DFT results

r2SCAN gives ordered Sc2Mg0.5Zn2.5 [P4/mmm] a shear modulus G of 46 GPa and a Young's modulus of 115 GPa.
r²SCAN+rVV10 predicts that palladium sulfite (PdSO3) [P2_1/m] has a ρ of 4.44 g/cm³, an energy above the lowest-energy combination of other phases of 53 meV per atom and an E_coh per atom of 4.20 eV atom⁻¹.